Task: estimate the r2SCAN+SOC result for intermetallic Y4RuCu3 (110) [P4/mmm, No. 123] (thickness t = 12.0 Å).
Answer: work function 3.38 eV

Task: estimate the r2SCAN+D3(BJ)-ATM result for a Ti(Nb) center in Cs2AgNbSe4 (cesium silver niobium selenide) [Fddd, No. 70] (on 1 of 4 sublattice sites) (remark: doubtful: it includes the strain energy of another functional's geometry).
Answer: substitution energy 0.17 eV

Task: estimate the vdW-DF-cx result for La4N2O (11-20) [R-3m, No. 166] (thickness t = 9.1 Å).
Answer: work function 1.31 eV

Q: What does DFT-PBEsol give for a Li(Sn) center in hexagonal Mn3Sn [P63/mmc, No. 194] (on 1 of 6 sublattice sites) (remark: doubtful)?
A: The net spin moment of the cell is 28.39 μB.

Q: What does DFT-r2SCAN give for a Pd(Co) center in CoNiSi4 (cobalt nickel silicide) [Pmmn, No. 59] (on 1 of 4 sublattice sites)?
A: The density of states within about 0.4 eV of the Fermi level is 0.155 states/eV per atom.

Task: estimate the DFT-PBEsol result for intermetallic SrIn5 (11-20) [P6/mmm, No. 191] (thickness t = 10.3 Å) (remark: doubtful).
Answer: density of states within about 0.2 eV of the Fermi level 0.534 states/eV per atom

Q: What does r2SCAN+D3(BJ) give for AgGaP2S6 [C2, No. 5]?
A: The energy of formation is -0.47 eV per atom.

Q: What does SOGGA11 give for O4SiW [I-4m2, No. 119] (remark: doubtful: the cell and its end members may not have kept one structure)?
A: The energy of mixing from WO2 and SiO2 in the I41/amd structure is 290.6 meV/atom.

Q: What does DFT-PBEsol give for an Au(Ni) center in intermetallic FeNiAl2 [P4/mmm, No. 123] (on 1 of 8 sublattice sites)?
A: The substitution energy is 0.79 eV.

Task: estimate the DFT-r2SCAN result for intermetallic AgAl (0001) [P63/m, No. 176] (thickness t = 9.4 Å).
Answer: work function 4.29 eV

Q: What does DFT-HSE06 give for a neutral Y-on-Li antisite in LiYF4 [I41/a] (24-atom cell, from the pure elements)?
A: The defect formation energy is 3.68 eV.

Task: estimate the PET-OMat-S (machine-learned potential) result for intermetallic Ta2W [I4/mmm, No. 139].
Answer: volume 17.5 Å³ per atom